HISS+SOC run on AuLiBa₂As₂ in #187 finished: average volume per atom = 27.0 Å^3/atom
rSCAN run on TiGe2 in I4/mmm, on the lattice of WGe2 finished: DOS near EF (about ±0.2 eV) = 0.811 states/eV per atom, mean carrier speed at the Fermi energy = 4.679 10⁵ m/s
r2SCAN run on Cr₂MoNbC₂ in #99 finished: DOS near EF (about ±0.4 eV) = 0.633 states/eV per atom
r2SCAN run on Ge₃Sn₃S₂Se₄ in #164 (remark: without LO-TO splitting) finished: maximum zone-center phonon frequency (no LO-TO splitting) = 234 cm-1